Relaxed structures from a DFT study of GeH4 adsorbed on W(110), with half a layer of O in threefold hollows (2×1)

They can include metastable forms and reference structures, such as a clean host or a free molecule. Learned potentials proposed many of the starting structures, and made any amorphous part.

A slab (GeH4O8W64), relaxed in r2SCAN+rVV10 with the first 32 atoms held:
77
Lattice="10.9511 0 0 -3.6504 10.3248 0 0 0 25" pbc="T T F"
W 0.913 1.291 5
W 3.65 1.291 5
W 6.388 1.291 5
W 9.126 1.291 5
W 0 3.872 5
W 2.738 3.872 5
W 5.476 3.872 5
W 8.213 3.872 5
W -0.913 6.453 5
W 1.825 6.453 5
W 4.563 6.453 5
W 7.301 6.453 5
W -1.825 9.034 5
W 0.913 9.034 5
W 3.65 9.034 5
W 6.388 9.034 5
W 0 0 7.235
W 2.738 0 7.235
W 5.476 0 7.235
W 8.213 0 7.235
W -0.913 2.581 7.235
W 1.825 2.581 7.235
W 4.563 2.581 7.235
W 7.301 2.581 7.235
W -1.825 5.162 7.235
W 0.913 5.162 7.235
W 3.65 5.162 7.235
W 6.388 5.162 7.235
W -2.738 7.744 7.235
W 0 7.744 7.235
W 2.738 7.744 7.235
W 5.476 7.744 7.235
W 2.726 3.892 9.447
W 1.807 6.461 9.447
W 0.919 1.314 9.483
W 3.634 1.311 9.451
W 6.381 1.3 9.497
W 9.118 1.297 9.467
W -0.015 3.884 9.501
W 5.469 3.877 9.495
W 8.199 3.881 9.462
W -0.936 6.466 9.512
W 4.555 6.46 9.485
W 7.291 6.463 9.476
W 0.895 9.047 9.452
W 3.647 9.043 9.49
W 6.383 9.04 9.475
W -1.839 9.059 9.517
W 3.546 5.251 11.645
W 2.622 7.818 11.645
W 5.368 0.088 11.653
W 10.829 0.065 11.725
W 1.836 2.541 11.696
W 7.321 2.556 11.721
W 4.473 2.666 11.652
W 9.942 2.672 11.664
W 0.925 5.131 11.705
W 6.376 5.127 11.706
W 9.033 5.244 11.701
W 0.014 7.716 11.704
W 5.432 7.702 11.692
W -0.912 10.284 11.7
W 4.545 10.305 11.708
W 8.084 7.82 11.794
O 0.424 3.478 12.85
O 4.034 8.644 12.843
O 6.795 0.901 12.856
O 1.445 0.952 12.883
O 5.893 3.46 12.863
O 4.978 6.036 12.862
O -0.435 6.051 12.871
H 7.944 6.196 12.904
O -1.242 8.662 12.92
H 10.026 0.093 13.427
Ge 7.046 8.852 13.988
H 5.747 8.525 14.725
H -2.838 9.242 15.009

A slab (GeH4O8W64), relaxed in r2SCAN+rVV10 with the first 32 atoms held:
77
Lattice="10.9511 0 0 -3.6504 10.3248 0 0 0 25" pbc="T T F"
W 0.913 1.291 5
W 3.65 1.291 5
W 6.388 1.291 5
W 9.126 1.291 5
W 0 3.872 5
W 2.738 3.872 5
W 5.476 3.872 5
W 8.213 3.872 5
W -0.913 6.453 5
W 1.825 6.453 5
W 4.563 6.453 5
W 7.301 6.453 5
W -1.825 9.034 5
W 0.913 9.034 5
W 3.65 9.034 5
W 6.388 9.034 5
W 0 0 7.235
W 2.738 0 7.235
W 5.476 0 7.235
W 8.213 0 7.235
W -0.913 2.581 7.235
W 1.825 2.581 7.235
W 4.563 2.581 7.235
W 7.301 2.581 7.235
W -1.825 5.162 7.235
W 0.913 5.162 7.235
W 3.65 5.162 7.235
W 6.388 5.162 7.235
W -2.738 7.744 7.235
W 0 7.744 7.235
W 2.738 7.744 7.235
W 5.476 7.744 7.235
W 8.195 3.882 9.449
W 0.902 1.302 9.494
W 3.632 1.302 9.458
W 6.378 1.299 9.5
W 9.104 1.302 9.454
W -0.014 3.877 9.491
W 2.723 3.884 9.473
W 5.459 3.887 9.507
W -0.917 6.458 9.49
W 1.817 6.458 9.479
W 4.557 6.465 9.501
W 7.287 6.465 9.453
W -1.837 9.045 9.491
W 0.899 9.043 9.465
W 3.643 9.037 9.506
W 6.373 9.052 9.453
W 9.034 5.257 11.647
W 5.365 0.101 11.669
W 10.851 0.085 11.66
W 1.832 2.56 11.72
W 7.307 2.556 11.711
W 4.465 2.652 11.67
W 9.936 2.679 11.652
W 0.929 5.146 11.748
W 6.402 5.143 11.705
W 3.539 5.226 11.738
W -0.025 7.718 11.7
W 5.489 7.724 11.696
W 2.636 7.819 11.708
W 8.116 7.841 11.65
W -0.917 10.316 11.704
W 4.578 10.307 11.709
H 1.473 8.74 12.827
O 1.318 0.91 12.854
O 6.831 0.916 12.864
O 0.393 3.44 12.869
O 5.885 3.491 12.856
O -0.52 6.064 12.867
O 5.071 6.096 12.878
O -1.402 8.667 12.857
O 4.141 8.673 12.863
Ge 2.454 5.686 14.204
H 2.745 7.128 14.634
H 3.504 4.768 14.835
H 1.092 5.304 14.768

A slab (GeH4O8W64), relaxed in r2SCAN+rVV10 with the first 32 atoms held:
77
Lattice="10.9511 0 0 -3.6504 10.3248 0 0 0 25" pbc="T T F"
W 0.913 1.291 5
W 3.65 1.291 5
W 6.388 1.291 5
W 9.126 1.291 5
W 0 3.872 5
W 2.738 3.872 5
W 5.476 3.872 5
W 8.213 3.872 5
W -0.913 6.453 5
W 1.825 6.453 5
W 4.563 6.453 5
W 7.301 6.453 5
W -1.825 9.034 5
W 0.913 9.034 5
W 3.65 9.034 5
W 6.388 9.034 5
W 0 0 7.235
W 2.738 0 7.235
W 5.476 0 7.235
W 8.213 0 7.235
W -0.913 2.581 7.235
W 1.825 2.581 7.235
W 4.563 2.581 7.235
W 7.301 2.581 7.235
W -1.825 5.162 7.235
W 0.913 5.162 7.235
W 3.65 5.162 7.235
W 6.388 5.162 7.235
W -2.738 7.744 7.235
W 0 7.744 7.235
W 2.738 7.744 7.235
W 5.476 7.744 7.235
W 3.635 1.313 9.447
W 1.804 6.462 9.447
W 0.895 9.044 9.449
W 0.917 1.314 9.494
W 6.379 1.302 9.489
W 9.121 1.298 9.472
W -0.013 3.887 9.501
W 2.722 3.896 9.453
W 5.466 3.881 9.496
W 8.197 3.883 9.462
W -0.938 6.47 9.516
W 4.554 6.459 9.49
W 7.291 6.461 9.475
W 3.646 9.044 9.486
W 6.391 9.042 9.479
W -1.839 9.062 9.51
W 5.37 0.092 11.64
W 2.618 7.821 11.641
W 1.831 2.545 11.693
W 7.303 2.561 11.712
W 4.463 2.661 11.656
W 9.928 2.666 11.672
W 0.918 5.123 11.712
W 6.394 5.132 11.712
W 3.54 5.244 11.656
W 9.03 5.242 11.691
W 0.018 7.709 11.701
W 5.426 7.697 11.678
W -0.901 10.293 11.695
W 4.532 10.285 11.703
W 10.83 0.058 11.769
W 8.083 7.775 11.789
O 4.038 8.62 12.849
O 6.799 0.905 12.853
O 1.471 0.954 12.894
H 9.771 1.058 12.893
O 0.44 3.49 12.86
O 5.877 3.478 12.852
O 4.983 6.048 12.855
O -0.485 6.052 12.869
O -1.229 8.684 12.894
H 7.721 7.38 13.605
Ge 7.13 8.961 14.012
H 5.841 8.511 14.7
H -2.768 9.349 15.047

A slab (GeH4O8W64), relaxed in r2SCAN+rVV10 with the first 32 atoms held:
77
Lattice="10.9511 0 0 -3.6504 10.3248 0 0 0 25" pbc="T T F"
W 0.913 1.291 5
W 3.65 1.291 5
W 6.388 1.291 5
W 9.126 1.291 5
W 0 3.872 5
W 2.738 3.872 5
W 5.476 3.872 5
W 8.213 3.872 5
W -0.913 6.453 5
W 1.825 6.453 5
W 4.563 6.453 5
W 7.301 6.453 5
W -1.825 9.034 5
W 0.913 9.034 5
W 3.65 9.034 5
W 6.388 9.034 5
W 0 0 7.235
W 2.738 0 7.235
W 5.476 0 7.235
W 8.213 0 7.235
W -0.913 2.581 7.235
W 1.825 2.581 7.235
W 4.563 2.581 7.235
W 7.301 2.581 7.235
W -1.825 5.162 7.235
W 0.913 5.162 7.235
W 3.65 5.162 7.235
W 6.388 5.162 7.235
W -2.738 7.744 7.235
W 0 7.744 7.235
W 2.738 7.744 7.235
W 5.476 7.744 7.235
W 9.108 1.301 9.449
W 0.899 1.296 9.491
W 3.635 1.303 9.473
W 6.372 1.306 9.507
W -0.004 3.877 9.49
W 2.73 3.876 9.479
W 5.47 3.884 9.502
W 8.2 3.883 9.453
W -0.925 6.464 9.491
W 1.811 6.462 9.465
W 4.555 6.456 9.505
W 7.285 6.47 9.453
W -1.836 9.045 9.494
W 0.894 9.046 9.458
W 3.64 9.042 9.5
W 6.366 9.046 9.454
W 9.947 2.676 11.647
W 5.378 0.071 11.67
W 10.848 0.098 11.652
W 1.842 2.565 11.748
W 4.452 2.645 11.738
W 7.315 2.562 11.705
W 0.888 5.137 11.7
W 6.402 5.142 11.696
W 3.55 5.238 11.707
W 9.029 5.26 11.65
W -0.004 7.734 11.704
W 5.491 7.725 11.709
W 2.628 7.845 11.669
W 8.113 7.829 11.66
W -0.906 10.303 11.72
W 4.569 10.299 11.711
H 2.385 6.158 12.827
O 1.306 0.859 12.869
O 6.797 0.91 12.856
O 0.392 3.483 12.867
O 5.983 3.515 12.878
O -0.489 6.085 12.857
O 5.054 6.092 12.863
O -1.419 8.654 12.854
O 4.093 8.659 12.864
Ge 3.369 3.104 14.204
H 3.669 4.543 14.636
H 4.413 2.176 14.831
H 2.005 2.729 14.771

A slab (GeH4O8W64), relaxed in r2SCAN+rVV10 with the first 32 atoms held:
77
Lattice="10.9511 0 0 -3.6504 10.3248 0 0 0 25" pbc="T T F"
W 0.913 1.291 5
W 3.65 1.291 5
W 6.388 1.291 5
W 9.126 1.291 5
W 0 3.872 5
W 2.738 3.872 5
W 5.476 3.872 5
W 8.213 3.872 5
W -0.913 6.453 5
W 1.825 6.453 5
W 4.563 6.453 5
W 7.301 6.453 5
W -1.825 9.034 5
W 0.913 9.034 5
W 3.65 9.034 5
W 6.388 9.034 5
W 0 0 7.235
W 2.738 0 7.235
W 5.476 0 7.235
W 8.213 0 7.235
W -0.913 2.581 7.235
W 1.825 2.581 7.235
W 4.563 2.581 7.235
W 7.301 2.581 7.235
W -1.825 5.162 7.235
W 0.913 5.162 7.235
W 3.65 5.162 7.235
W 6.388 5.162 7.235
W -2.738 7.744 7.235
W 0 7.744 7.235
W 2.738 7.744 7.235
W 5.476 7.744 7.235
W 9.108 1.301 9.45
W 0.899 1.296 9.491
W 3.635 1.303 9.473
W 6.371 1.306 9.507
W -0.004 3.877 9.49
W 2.73 3.876 9.479
W 5.47 3.884 9.501
W 8.2 3.884 9.453
W -0.925 6.464 9.491
W 1.811 6.462 9.465
W 4.555 6.456 9.505
W 7.285 6.47 9.453
W -1.836 9.045 9.494
W 0.894 9.046 9.458
W 3.64 9.042 9.5
W 6.366 9.046 9.454
W 9.947 2.676 11.647
W 5.378 0.071 11.669
W 10.848 0.098 11.653
W 1.843 2.565 11.749
W 4.452 2.645 11.739
W 7.315 2.562 11.705
W 0.888 5.137 11.7
W 6.401 5.142 11.697
W 3.549 5.237 11.708
W 9.029 5.26 11.65
W -0.004 7.735 11.704
W 5.49 7.725 11.709
W 2.627 7.844 11.669
W 8.112 7.829 11.66
W -0.906 10.303 11.72
W 4.569 10.299 11.711
H 2.386 6.159 12.829
O 1.306 0.859 12.869
O 6.797 0.91 12.855
O 0.394 3.483 12.867
O 5.983 3.515 12.878
O -0.489 6.086 12.856
O 5.053 6.092 12.863
O -1.42 8.654 12.854
O 4.093 8.659 12.863
Ge 3.367 3.106 14.204
H 3.665 4.545 14.635
H 4.416 2.182 14.83
H 2.006 2.727 14.773

A slab (GeH4O8W64), relaxed in r2SCAN+rVV10 with the first 32 atoms held:
77
Lattice="10.9511 0 0 -3.6504 10.3248 0 0 0 25" pbc="T T F"
W 0.913 1.291 5
W 3.65 1.291 5
W 6.388 1.291 5
W 9.126 1.291 5
W 0 3.872 5
W 2.738 3.872 5
W 5.476 3.872 5
W 8.213 3.872 5
W -0.913 6.453 5
W 1.825 6.453 5
W 4.563 6.453 5
W 7.301 6.453 5
W -1.825 9.034 5
W 0.913 9.034 5
W 3.65 9.034 5
W 6.388 9.034 5
W 0 0 7.235
W 2.738 0 7.235
W 5.476 0 7.235
W 8.213 0 7.235
W -0.913 2.581 7.235
W 1.825 2.581 7.235
W 4.563 2.581 7.235
W 7.301 2.581 7.235
W -1.825 5.162 7.235
W 0.913 5.162 7.235
W 3.65 5.162 7.235
W 6.388 5.162 7.235
W -2.738 7.744 7.235
W 0 7.744 7.235
W 2.738 7.744 7.235
W 5.476 7.744 7.235
W 3.632 1.301 9.449
W 0.896 1.306 9.506
W 6.375 1.296 9.491
W 9.111 1.303 9.473
W -0.006 3.884 9.501
W 2.724 3.883 9.453
W 5.472 3.877 9.49
W 8.205 3.876 9.48
W -0.92 6.456 9.506
W 1.81 6.47 9.452
W 4.551 6.464 9.491
W 7.287 6.462 9.465
W -1.835 9.043 9.5
W 0.89 9.046 9.453
W 3.64 9.045 9.494
W 6.37 9.046 9.458
W 4.471 2.676 11.647
W 5.372 0.098 11.652
W 10.854 0.071 11.67
W 1.839 2.562 11.705
W 7.318 2.565 11.749
W 9.928 2.645 11.738
W 0.926 5.142 11.696
W 6.364 5.136 11.7
W 9.025 5.238 11.708
W 3.553 5.26 11.65
W 0.015 7.726 11.709
W 5.471 7.734 11.704
W 2.637 7.828 11.66
W 8.103 7.845 11.669
W -0.906 10.299 11.711
W 4.569 10.303 11.719
H 7.862 6.162 12.827
O 1.322 0.91 12.856
O 6.781 0.858 12.869
O 0.508 3.515 12.878
O 5.867 3.483 12.867
O -0.422 6.092 12.864
O 4.986 6.085 12.856
O -1.382 8.659 12.864
O 4.056 8.653 12.854
Ge 8.843 3.107 14.2
H 9.132 4.549 14.631
H 9.887 2.188 14.84
H 7.477 2.729 14.757

A slab (GeH4O8W64), relaxed in r2SCAN+rVV10 with the first 32 atoms held:
77
Lattice="10.9511 0 0 -3.6504 10.3248 0 0 0 25" pbc="T T F"
W 0.913 1.291 5
W 3.65 1.291 5
W 6.388 1.291 5
W 9.126 1.291 5
W 0 3.872 5
W 2.738 3.872 5
W 5.476 3.872 5
W 8.213 3.872 5
W -0.913 6.453 5
W 1.825 6.453 5
W 4.563 6.453 5
W 7.301 6.453 5
W -1.825 9.034 5
W 0.913 9.034 5
W 3.65 9.034 5
W 6.388 9.034 5
W 0 0 7.235
W 2.738 0 7.235
W 5.476 0 7.235
W 8.213 0 7.235
W -0.913 2.581 7.235
W 1.825 2.581 7.235
W 4.563 2.581 7.235
W 7.301 2.581 7.235
W -1.825 5.162 7.235
W 0.913 5.162 7.235
W 3.65 5.162 7.235
W 6.388 5.162 7.235
W -2.738 7.744 7.235
W 0 7.744 7.235
W 2.738 7.744 7.235
W 5.476 7.744 7.235
W 0.899 1.301 9.502
W 3.631 1.305 9.462
W 6.379 1.3 9.497
W 9.108 1.3 9.459
W -0.016 3.887 9.506
W 2.718 3.881 9.459
W 5.465 3.88 9.496
W 8.199 3.886 9.469
W -0.917 6.466 9.499
W 1.807 6.465 9.458
W 4.555 6.462 9.496
W 7.291 6.462 9.467
W -1.834 9.046 9.499
W 3.641 9.043 9.498
W 6.37 9.045 9.459
W 0.896 9.054 9.454
W 5.376 0.082 11.661
W 10.851 0.081 11.668
W 7.307 2.547 11.704
W 1.836 2.554 11.72
W 4.456 2.663 11.664
W 9.939 2.655 11.665
W 0.924 5.134 11.71
W 6.371 5.133 11.698
W 3.539 5.246 11.661
W 8.993 5.215 11.736
W 0.015 7.717 11.702
W 5.491 7.718 11.715
W 2.643 7.828 11.656
W 8.115 7.827 11.655
W -0.9 10.3 11.718
W 4.579 10.296 11.715
O 1.328 0.901 12.863
O 6.808 0.899 12.854
O 0.423 3.48 12.867
O 5.914 3.485 12.859
O -0.401 6.113 12.878
O 4.984 6.065 12.859
O 4.069 8.647 12.857
O -1.397 8.651 12.854
H 8.582 4.58 13.57
H 8.416 6.899 14.744
Ge 8.52 5.401 14.94
H 7.27 4.823 15.587
H -1.146 4.989 15.633

A slab (GeH4O8W64), relaxed in r2SCAN+rVV10 with the first 32 atoms held:
77
Lattice="10.9511 0 0 -3.6504 10.3248 0 0 0 25" pbc="T T F"
W 0.913 1.291 5
W 3.65 1.291 5
W 6.388 1.291 5
W 9.126 1.291 5
W 0 3.872 5
W 2.738 3.872 5
W 5.476 3.872 5
W 8.213 3.872 5
W -0.913 6.453 5
W 1.825 6.453 5
W 4.563 6.453 5
W 7.301 6.453 5
W -1.825 9.034 5
W 0.913 9.034 5
W 3.65 9.034 5
W 6.388 9.034 5
W 0 0 7.235
W 2.738 0 7.235
W 5.476 0 7.235
W 8.213 0 7.235
W -0.913 2.581 7.235
W 1.825 2.581 7.235
W 4.563 2.581 7.235
W 7.301 2.581 7.235
W -1.825 5.162 7.235
W 0.913 5.162 7.235
W 3.65 5.162 7.235
W 6.388 5.162 7.235
W -2.738 7.744 7.235
W 0 7.744 7.235
W 2.738 7.744 7.235
W 5.476 7.744 7.235
W 9.108 1.301 9.45
W 0.899 1.296 9.491
W 3.635 1.303 9.473
W 6.372 1.306 9.507
W -0.004 3.877 9.49
W 2.73 3.876 9.48
W 5.47 3.884 9.501
W 8.2 3.883 9.453
W -0.925 6.464 9.491
W 1.811 6.462 9.465
W 4.555 6.456 9.505
W 7.285 6.47 9.452
W -1.836 9.045 9.494
W 0.895 9.046 9.458
W 3.64 9.042 9.5
W 6.366 9.046 9.454
W 9.947 2.676 11.647
W 5.378 0.071 11.67
W 10.848 0.098 11.652
W 1.843 2.565 11.749
W 4.452 2.645 11.739
W 7.315 2.562 11.705
W 0.888 5.137 11.7
W 6.402 5.142 11.696
W 3.549 5.238 11.707
W 9.028 5.26 11.65
W -0.004 7.734 11.704
W 5.491 7.725 11.709
W 2.627 7.845 11.669
W 8.113 7.829 11.66
W -0.906 10.303 11.72
W 4.569 10.299 11.711
H 2.386 6.159 12.827
O 1.306 0.858 12.869
O 6.797 0.91 12.856
O 0.393 3.483 12.867
O 5.984 3.515 12.878
O -0.489 6.086 12.856
O 5.054 6.092 12.863
O -1.42 8.653 12.854
O 4.093 8.659 12.864
Ge 3.368 3.101 14.205
H 3.665 4.539 14.641
H 4.414 2.175 14.831
H 2.005 2.721 14.769

A slab (GeH4O8W64), relaxed in r2SCAN+rVV10 with the first 32 atoms held:
77
Lattice="10.9511 0 0 -3.6504 10.3248 0 0 0 25" pbc="T T F"
W 0.913 1.291 5
W 3.65 1.291 5
W 6.388 1.291 5
W 9.126 1.291 5
W 0 3.872 5
W 2.738 3.872 5
W 5.476 3.872 5
W 8.213 3.872 5
W -0.913 6.453 5
W 1.825 6.453 5
W 4.563 6.453 5
W 7.301 6.453 5
W -1.825 9.034 5
W 0.913 9.034 5
W 3.65 9.034 5
W 6.388 9.034 5
W 0 0 7.235
W 2.738 0 7.235
W 5.476 0 7.235
W 8.213 0 7.235
W -0.913 2.581 7.235
W 1.825 2.581 7.235
W 4.563 2.581 7.235
W 7.301 2.581 7.235
W -1.825 5.162 7.235
W 0.913 5.162 7.235
W 3.65 5.162 7.235
W 6.388 5.162 7.235
W -2.738 7.744 7.235
W 0 7.744 7.235
W 2.738 7.744 7.235
W 5.476 7.744 7.235
W 0.903 1.3 9.498
W 3.632 1.302 9.457
W 6.38 1.304 9.498
W 9.11 1.31 9.456
W -0.01 3.881 9.496
W 2.72 3.882 9.458
W 5.463 3.882 9.502
W 8.194 3.886 9.463
W -0.923 6.461 9.497
W 1.811 6.467 9.465
W 4.546 6.469 9.507
W 7.281 6.462 9.459
W -1.833 9.043 9.496
W 0.902 9.043 9.467
W 3.646 9.047 9.5
W 6.37 9.046 9.458
W 5.378 0.094 11.65
W 10.857 0.084 11.658
W 1.842 2.554 11.714
W 7.313 2.557 11.719
W 4.463 2.663 11.668
W 9.938 2.664 11.662
W 0.917 5.128 11.699
W 6.399 5.135 11.72
W 3.548 5.242 11.665
W 9.018 5.245 11.665
W -0.015 7.717 11.699
W 5.487 7.716 11.711
W 2.61 7.797 11.733
W 8.103 7.828 11.661
W -0.897 10.3 11.716
W 4.577 10.297 11.704
O 1.332 0.906 12.857
O 6.814 0.904 12.855
O 0.424 3.483 12.854
O 5.889 3.483 12.864
O -0.474 6.063 12.86
O 4.99 6.064 12.869
O -1.405 8.646 12.858
O 4.146 8.684 12.871
H 1.773 7.787 13.547
H 2.244 5.583 14.817
Ge 2.22 7.096 14.94
H 3.553 7.688 15.344
H 1.063 7.552 15.818

A slab (GeH4O8W64), relaxed in rev-vdW-DF2 with the first 32 atoms held:
77
Lattice="10.9873 0 0 -3.6624 10.3589 0 0 0 25.0825" pbc="T T F"
W 0.916 1.295 5.017
W 3.662 1.295 5.017
W 6.409 1.295 5.017
W 9.156 1.295 5.017
W 0 3.885 5.017
W 2.747 3.885 5.017
W 5.494 3.885 5.017
W 8.24 3.885 5.017
W -0.916 6.474 5.017
W 1.831 6.474 5.017
W 4.578 6.474 5.017
W 7.325 6.474 5.017
W -1.831 9.064 5.017
W 0.916 9.064 5.017
W 3.662 9.064 5.017
W 6.409 9.064 5.017
W 0 0 7.259
W 2.747 0 7.259
W 5.494 0 7.259
W 8.24 0 7.259
W -0.916 2.59 7.259
W 1.831 2.59 7.259
W 4.578 2.59 7.259
W 7.325 2.59 7.259
W -1.831 5.179 7.259
W 0.916 5.179 7.259
W 3.662 5.179 7.259
W 6.409 5.179 7.259
W -2.747 7.77 7.259
W 0 7.77 7.259
W 2.747 7.77 7.259
W 5.494 7.77 7.259
W 0.901 1.305 9.531
W 3.643 1.309 9.49
W 6.399 1.304 9.525
W 9.137 1.306 9.489
W -0.019 3.902 9.536
W 2.727 3.895 9.487
W 5.483 3.891 9.525
W 8.226 3.898 9.495
W -0.921 6.486 9.529
W 1.813 6.488 9.487
W 4.57 6.483 9.524
W 7.315 6.484 9.495
W -1.84 9.077 9.525
W 0.898 9.085 9.483
W 3.652 9.073 9.528
W 6.39 9.078 9.486
W 5.389 0.09 11.698
W 10.883 0.089 11.706
W 1.837 2.567 11.747
W 7.327 2.562 11.741
W 4.467 2.677 11.7
W 9.964 2.676 11.705
W 0.921 5.157 11.742
W 6.386 5.154 11.727
W 3.546 5.271 11.698
W 0.008 7.745 11.737
W 5.505 7.749 11.746
W 2.648 7.86 11.695
W 8.141 7.873 11.681
W -0.908 10.338 11.749
W 4.59 10.336 11.748
W 9.026 5.232 11.778
O 1.335 0.91 12.906
O 6.833 0.905 12.901
O 0.438 3.496 12.91
O 5.927 3.496 12.903
O -0.407 6.13 12.928
O 5.004 6.089 12.902
O -1.401 8.679 12.9
O 4.087 8.68 12.901
H 8.108 5.301 13.501
H -0.973 4.15 14.985
Ge 8.714 4.948 14.994
H 7.529 4.176 15.592
H -2.114 6.357 15.578

A slab (GeH4O8W64), relaxed in vdW-DF2 with the first 32 atoms held:
77
Lattice="11.2424 0 0 -3.7475 10.5994 0 0 0 25.665" pbc="T T F"
W 0.937 1.325 5.133
W 3.747 1.325 5.133
W 6.558 1.325 5.133
W 9.369 1.325 5.133
W 0 3.975 5.133
W 2.811 3.975 5.133
W 5.622 3.975 5.133
W 8.431 3.975 5.133
W -0.937 6.625 5.133
W 1.873 6.625 5.133
W 4.684 6.625 5.133
W 7.495 6.625 5.133
W -1.874 9.274 5.133
W 0.937 9.274 5.133
W 3.747 9.274 5.133
W 6.558 9.274 5.133
W 0 0 7.428
W 2.811 0 7.428
W 5.622 0 7.428
W 8.431 0 7.428
W -0.937 2.65 7.428
W 1.873 2.65 7.428
W 4.684 2.65 7.428
W 7.495 2.65 7.428
W -1.874 5.299 7.428
W 0.937 5.299 7.428
W 3.747 5.299 7.428
W 6.558 5.299 7.428
W -2.811 7.95 7.428
W 0 7.95 7.428
W 2.811 7.95 7.428
W 5.622 7.95 7.428
W 3.728 1.339 9.712
W 9.349 1.337 9.711
W 2.791 3.987 9.711
W 8.413 3.988 9.712
W 1.854 6.638 9.711
W 7.476 6.638 9.711
W 0.918 9.289 9.71
W 6.539 9.288 9.711
W 0.928 1.335 9.754
W 6.55 1.335 9.753
W -0.008 3.985 9.754
W 5.613 3.984 9.753
W -0.946 6.634 9.755
W 4.676 6.635 9.753
W -1.882 9.285 9.753
W 3.739 9.284 9.753
W 5.505 0.091 11.975
W 11.127 0.091 11.976
W 1.902 2.62 12.028
W 7.523 2.618 12.024
W 4.567 2.74 11.975
W 10.19 2.739 11.973
W 0.966 5.269 12.024
W 6.582 5.268 12.022
W 3.63 5.391 11.975
W 9.247 5.387 11.979
W 0.031 7.922 12.024
W 5.651 7.919 12.027
W 2.696 8.041 11.974
W 8.317 8.042 11.972
W -0.908 10.57 12.027
W 4.714 10.569 12.026
O 1.374 0.924 13.181
O 6.997 0.923 13.179
O 0.436 3.574 13.182
O 6.063 3.574 13.178
O -0.486 6.232 13.177
O 5.124 6.223 13.18
O -1.434 8.873 13.18
O 4.186 8.873 13.18
H 8.621 4.949 14.919
H -1.998 7.16 15.913
Ge -1.93 5.638 16.123
H -0.469 5.168 16.184
H 8.568 5.245 17.411

A slab (GeH4O8W64), relaxed in RPBE with the first 32 atoms held:
77
Lattice="11.0749 0 0 -3.6916 10.4415 0 0 0 25.2825" pbc="T T F"
W 0.923 1.306 5.056
W 3.691 1.306 5.056
W 6.46 1.306 5.056
W 9.229 1.306 5.056
W 0 3.916 5.056
W 2.769 3.916 5.056
W 5.538 3.916 5.056
W 8.306 3.916 5.056
W -0.923 6.526 5.056
W 1.846 6.526 5.056
W 4.615 6.526 5.056
W 7.383 6.526 5.056
W -1.846 9.136 5.056
W 0.923 9.136 5.056
W 3.691 9.136 5.056
W 6.46 9.136 5.056
W 0 0 7.317
W 2.769 0 7.317
W 5.538 0 7.317
W 8.306 0 7.317
W -0.923 2.61 7.317
W 1.846 2.61 7.317
W 4.615 2.61 7.317
W 7.384 2.61 7.317
W -1.846 5.22 7.317
W 0.923 5.22 7.317
W 3.691 5.22 7.317
W 6.46 5.22 7.317
W -2.769 7.831 7.317
W 0 7.831 7.317
W 2.769 7.831 7.317
W 5.538 7.831 7.317
W 0.913 1.315 9.605
W 3.672 1.318 9.567
W 6.45 1.315 9.606
W 9.21 1.318 9.567
W -0.01 3.926 9.606
W 2.75 3.928 9.567
W 5.527 3.926 9.605
W 8.287 3.928 9.567
W -0.933 6.536 9.605
W 1.827 6.539 9.567
W 4.604 6.536 9.605
W 7.364 6.539 9.567
W -1.856 9.147 9.605
W 0.904 9.149 9.567
W 3.681 9.146 9.606
W 6.441 9.149 9.567
W 5.436 0.091 11.789
W 10.973 0.091 11.789
W 1.857 2.587 11.843
W 7.394 2.587 11.842
W 4.513 2.701 11.789
W 10.05 2.701 11.789
W 0.934 5.197 11.842
W 6.471 5.197 11.842
W 3.59 5.311 11.789
W 9.128 5.312 11.789
W 0.011 7.808 11.842
W 5.548 7.808 11.842
W 2.667 7.922 11.789
W 8.205 7.922 11.789
W -0.912 10.418 11.843
W 4.625 10.418 11.842
O 1.357 0.915 13.006
O 6.895 0.915 13.006
O 0.435 3.525 13.006
O 5.972 3.525 13.006
O -0.489 6.135 13.006
O 5.049 6.135 13.006
O -1.411 8.746 13.006
O 4.126 8.746 13.006
H 8.392 3.202 16.289
H 7.305 5.465 16.385
Ge 7.567 4.164 17.164
H 6.226 3.503 17.529
H 8.35 4.485 18.45

A slab (GeH4O8W64), relaxed in rev-vdW-DF2 with the first 32 atoms held:
77
Lattice="10.9873 0 0 -3.6624 10.3589 0 0 0 25.0825" pbc="T T F"
W 0.916 1.295 5.017
W 3.662 1.295 5.017
W 6.409 1.295 5.017
W 9.156 1.295 5.017
W 0 3.885 5.017
W 2.747 3.885 5.017
W 5.494 3.885 5.017
W 8.24 3.885 5.017
W -0.916 6.474 5.017
W 1.831 6.474 5.017
W 4.578 6.474 5.017
W 7.325 6.474 5.017
W -1.831 9.064 5.017
W 0.916 9.064 5.017
W 3.662 9.064 5.017
W 6.409 9.064 5.017
W 0 0 7.259
W 2.747 0 7.259
W 5.494 0 7.259
W 8.24 0 7.259
W -0.916 2.59 7.259
W 1.831 2.59 7.259
W 4.578 2.59 7.259
W 7.325 2.59 7.259
W -1.831 5.179 7.259
W 0.916 5.179 7.259
W 3.662 5.179 7.259
W 6.409 5.179 7.259
W -2.747 7.77 7.259
W 0 7.77 7.259
W 2.747 7.77 7.259
W 5.494 7.77 7.259
W 0.92 1.318 9.512
W 3.645 1.318 9.48
W 6.402 1.304 9.527
W 9.148 1.303 9.496
W -0.018 3.898 9.531
W 2.734 3.907 9.475
W 5.487 3.89 9.524
W 8.225 3.894 9.491
W -0.941 6.488 9.541
W 1.812 6.484 9.477
W 4.57 6.48 9.514
W 7.314 6.485 9.503
W -1.846 9.089 9.544
W 0.896 9.078 9.48
W 3.659 9.072 9.519
W 6.404 9.072 9.503
W 5.379 0.094 11.689
W 1.836 2.554 11.727
W 4.483 2.684 11.687
W 9.972 2.687 11.702
W 6.391 5.149 11.739
W 0.924 5.153 11.737
W 3.553 5.275 11.683
W 9.062 5.265 11.736
W 0.007 7.745 11.735
W 5.445 7.732 11.723
W 2.624 7.852 11.684
W -0.922 10.323 11.731
W 4.554 10.34 11.739
W 10.86 0.068 11.765
W 7.34 2.569 11.754
W 8.109 7.85 11.827
O 6.818 0.906 12.899
O 1.447 0.961 12.926
O 0.431 3.493 12.895
O 5.915 3.476 12.907
O -0.433 6.075 12.916
O 4.994 6.062 12.907
H 7.978 6.232 12.947
O 4.048 8.675 12.888
O -1.247 8.698 12.962
H 10.054 0.085 13.472
Ge 7.08 8.874 14.052
H 5.773 8.536 14.801
H -2.829 9.289 15.077
